| crystal | symmetry | case | functional | remark | result |
|---|---|---|---|---|---|
| indium(I) iodide | - | atomically thin sheet, uniaxial strain of +1% in the sheet plane, transverse to the shortest primitive vector | PET-OMAD-S (machine-learned potential) | - | elastic strain energy 0.094 meV per atom; σ_2D (uniaxial, tensile positive) 0.052 N/m |
| trigonal ordered Ga0.5Al0.5N | P3m1, No. 156 | shear strain of +4.5% between the [11-20] and [1-100] directions | MACE-MPA-0 (machine-learned potential) | - | elastic strain energy 7.425 meV per atom; shearing stress (τ) 4.762 GPa |
| zinc-blende AlAs | F-43m | +1.5% biaxial strain in the (001) plane, other dimensions held | PBE+D3(BJ) | - | elastic strain energy 5.084 meV per atom; average in-plane normal stress (+ tensile, − compressive) 2.317 GPa |
| monoclinic Ni2Fe3 | C2/m, No. 12 | -1.5% [001] uniaxial strain | MEAM (force field) | - | elastic strain energy 2.368 meV per atom; longitudinal stress in uniaxial tension (+) or compression (−) -4.386 GPa |
| wurtzite GaAs | P63mc | -1.5% uniaxial strain along [11-20] | PET-MAD-S 1.6 (machine-learned potential) | - | elastic strain energy 1.750 meV per atom; longitudinal stress in uniaxial tension (+) or compression (−) -1.659 GPa |
| CaAgGe | P-62m | +1.5% biaxial strain in the (0001) plane, other dimensions held | SevenNet-l3i5 (machine-learned potential) | - | elastic strain energy 3.474 meV per atom; average in-plane normal stress (+ tensile, − compressive) 1.629 GPa |
| monoclinic Cd4SrBaSi4 | Cm, No. 8 | biaxially strained by +1% in the (001) plane | PET-OMat-S (machine-learned potential) | - | elastic strain energy 1.404 meV per atom; average in-plane normal stress (+ tensile, − compressive) 0.938 GPa |
| cubic PbAu2 | Fd-3m, No. 227 | biaxially strained by +1.6% in the (001) plane | DFT-LDA | doubtful: the k-mesh, or the interpolation on it, may be too coarse | elastic strain energy 3.938 meV per atom; average in-plane normal stress (+ tensile, − compressive) 1.903 GPa |
| hexagonal gallium nitride | - | +0.5% [11-20] uniaxial strain | PET-OMat-S (machine-learned potential) | - | elastic strain energy 0.306 meV per atom; longitudinal stress in uniaxial tension (+) or compression (−) 1.582 GPa |
| orthorhombic AgNa4F3Br2 | Immm, No. 71 | +2% [010] uniaxial strain | PET-MAD-S 1.6+D3(BJ) (machine-learned potential) | - | elastic strain energy 1.236 meV per atom; longitudinal stress in uniaxial tension (+) or compression (−) 1.074 GPa |
| rhombohedral CrTiC2 | R-3m, No. 166 | -3.6% [0001] uniaxial strain | PET-OMat-S (machine-learned potential) | - | elastic strain energy 14.04 meV per atom; longitudinal stress in uniaxial tension (+) or compression (−) -12.93 GPa |
| Cd2In3GaO8 | R-3m | -1.6% biaxial strain in the (0001) plane | MACE-MPA-0 (machine-learned potential) | - | elastic strain energy 5.512 meV per atom; average in-plane normal stress (+ tensile, − compressive) -4.063 GPa |